Simulation summary

[DFT-r2SCAN] In2AlSbAs2 [No. 44]: atomic volume = 28.7 A^3/atom
[AM05] CuCd2AlTe4 [No. 121]: atomic volume = 30.6 A^3/atom
[DFT-r2SCAN] Ag3Pd3Sn2 [R3m]: atomic volume = 17.2 A^3/atom
[rev-vdW-DF2] WMoSe3Te [No. 164]: atomic volume = 21.7 A^3/atom